Computed values

| crystal | space group | case | functional | remark | result |
|---|---|---|---|---|---|
| Pt2Sn3 | P63/mmc | V substituting for Sn (6-fold site), 16.7% V | HSE06 | - | density of states within about 0.4 eV of the Fermi level 0.387 states/eV per atom; spin polarisation near the Fermi level 2.72 %; net spin moment of the cell 2.551 μB; largest spin moment on one atom 2.597 μB |
| (0 0 1) VPd2NiGe2 surface | P-4m2 | 19.9 Å film | PBEsol | - | mean distance to the nearest neighbour 2.496 Å; distance between the film's outermost nuclei 17.49 Å; shortest distance between two atoms 2.466 Å |
| TaPd9Zn2 | P4/mmm | neutral antisite Ta on the Zn sublattice, 48-atom cell, from the pure elements | HSE06 | doubtful: it includes the strain energy of another functional's geometry | defect formation energy -1.64 eV |
| ZrNb2VN4 | Pmm2 | Ti substituting for Nb (site 1 of 2), 1 in 8 | r2SCAN | - | density of states within about 0.4 eV of the Fermi level 0.406 states/eV per atom |